Formula; Symmetry; Case; Theory; Remark; Result
Ba2Ca4AlPb; P-1; -; PET-OMat-S (machine-learned potential); -; "polycrystalline shear modulus in the Voigt-Reuss-Hill approximation 11.98 GPa; E_VRH 29.86 GPa; highest Gamma-point phonon wavenumber of the calculated cell 207.8 cm^-1; E_mix (ref. BaCa2Al and BaCa2Pb, both Cmcm) -1.030 meV/atom; ν (Hill average) 0.246; speed of sound (longitudinal, polycrystalline) 3.211 km s⁻¹"
BiLaRb2S4; P2/m, No. 10; point defect Va_S^{0} (next to 1 Bi and 2 La), 32-atom cell, from the pure elements; r2SCAN; -; energy of formation 3.6 eV
CrMnTiV; F-43m, No. 216; -; PBEsol; -; cell volume per atom 12 Å³ per atom
AcOH; R-3m; N substituting for O, 1 in 8; r2SCAN; -; "a 4.205 Å; c-axis lattice parameter 20.89 Å; per-atom volume change ΔV/V_0 0.297 %"
CrInS3; -; point defect Cl_S (next to 1 Cr and 2 In) in a sheet, 1 in 12; HSE06; -; E_vac − E_CBM 4.6 eV
CoGa2Ir; Fm-3m, No. 225; point defect Fe_Ir, 1 in 8; PBEsol; -; "a 5.866 Å; ⟨d_NN⟩ (dopant site, 8-fold coordination) 2.460 Å; per-atom volume change ΔV/V_0 -1.271 %"
Ca3HfN6Zr2; C2/m, No. 12; (100) face, 14.1 Å film; r2SCAN+rVV10; -; ionization potential 3.4 eV
La3Rh2PtSn3; P-62m; (10-10) surface, 6.5 Å film; HSE06; doubtful: it includes the strain energy of another functional's geometry; surface energy per unit area 1.1 J m⁻²
STe; P2_12_12_1, No. 19; point defect P_Te (site 2 of 2), 1 in 16; HSE06+D3(BJ); -; "calculated largest energy gap near the Fermi level 1.059 eV; calculated highest occupied to lowest unoccupied eigenvalue gap 0.000 eV"
B2 neptunium arsenide; -; (110) face, 9.7 Å film; r2SCAN; -; net magnetic moment μ 2.0 μ_B/atom
Mg3Hf2; R-3m; (11-20) surface, 11.1 Å film; LDA; -; mean density of states in a window of roughly ±0.2 eV centred on E_F 0.710 states/eV per atom
α-gallium oxide; R-3c, No. 167; (0001) face, 6.7 Å film; HSE06@PBE; -; ionization potential 8.2 eV
Nb5Si4; P6_3/mcm, No. 193; -; r2SCAN+SOC; -; mean density of states in a window of roughly ±0.4 eV centred on E_F 0.498 states/eV per atom
GaGe3Te4Y8; R-3m, No. 166; point defect Te_Y^{0} (next to 3 Ge and 3 Te), 32-atom cell, from the pure elements; r2SCAN; -; energy of formation 2.8 eV
PdRu4Si5; P4/mmm, No. 123; -; PBEsol; -; "C33 360.7 GPa; C44 78.68 GPa; ν (Hill average) 0.326; speed of sound (longitudinal, polycrystalline) 6.681 km s⁻¹; v_t (polycrystal) 3.398 km s⁻¹; Debye temperature derived from elastic moduli 487.1 K"
YInI6; -; neutral Y-on-In antisite in a sheet, 32-atom cell; r2SCAN+D3(BJ); -; ionization potential 6.9 eV
AlFeIrNb; F-43m, No. 216; (110) face, 4.3 Å film; r2SCAN+rVV10; -; "mean density of states in a window of roughly ±0.2 eV centred on E_F 0.677 states/eV per atom; DOS spin polarization near E_F 31.36 %; highest spin magnetic moment among all atomic sites 2.638 μB"
Co3Cu2Ni5; P3m1, No. 156; point defect Al_Ni (site 5 of 5), 20% Al; PBEsol+SOC; doubtful; total spin moment m_s of the cell 7.304 μB
YIn6; P4/nbm; (101) surface, 7.7 Å film; TASK; -; mean density of states in a window of roughly ±0.2 eV centred on E_F 0.402 states/eV per atom
AsCdGeP; Cc, No. 9; (010) face, 4.1 Å film; HSE06; -; E_vac − E_CBM 4.2 eV
perovskite potassium vanadium trifluoride; Pm-3m, No. 221; -; LDA; not the ground state; highest spin magnetic moment among all atomic sites 2.384 μB
Ni5Ru; Pmmn, No. 59; (010) face, 3.7 Å film; HISS; -; "mean density of states in a window of roughly ±0.2 eV centred on E_F 0.160 states/eV per atom; DOS spin polarization near E_F -26.17 %; highest spin magnetic moment among all atomic sites 2.032 μB"
HfP2Pd2; P-3m1, No. 164; -; PET-MAD-S 1.6 (machine-learned potential); -; cell volume per atom 16 Å³ per atom
FrRb4H5; Immm; (100) surface, 8.5 Å film; HISS; -; calculated energy band gap 3.3 eV